Calculated properties

Crystal, Case, Theory, Remark, Oxygen-17 quadrupolar coupling C_Q [MHz]
a-Ga-Zn-O (cation ratio Ga:Zn = 5:1), "O atom (bonded to 3 Ga; 3.98 Å from the defect) at interstitial H (charge -1; as a hydroxyl; nearest metals Ga at 2.3 Å, Ga at 2.5 Å, Ga at 2.6 Å, Zn at 2.7 Å and Ga at 2.9 Å)", HSE06 on r²SCAN geometries, such values missed their lab check; a learned potential made the glass; metals trap two of the electrons, 6.38